Computed values

## NbInB (Cmcm)
r²SCAN+rVV10 results
calculated energy gap: 0.0 eV